{"compound": "elementary step SiH₄* → SiH₃* + H* on O-covered Ru(0001) with 7.9 preadsorbed O atoms per nm²", "system": "surface cell area 1.02 nm²", "method": "harmonic transition-state theory on r²SCAN+rVV10//rev-vdW-DF2", "remark": "the same calculation in rev-vdW-DF2 missed its lab check on clean surfaces' barriers; it may split as it lands", "lg(k_fwd/s⁻¹) at 200 °C": 12.6, "lg(k_fwd/s⁻¹) at 300 °C": 12.6, "lg(k_fwd/s⁻¹) at 400 °C": 12.7}
{"compound": "CH₃C(CH₂)(CH₃)NH₂* → CH₃C(CH)(CH₃)NH₂* + H* on Mo(110)", "method": "harmonic transition-state theory on rev-vdW-DF2", "remark": "this method missed its lab check on barriers", "lg(k_fwd/s⁻¹) at 200 °C": 9.7, "lg(k_fwd/s⁻¹) at 300 °C": 10.3, "lg(k_fwd/s⁻¹) at 400 °C": 10.7, "log10 of the reverse rate constant in s⁻¹ at 300 °C, per site at unit coverages": 3.6}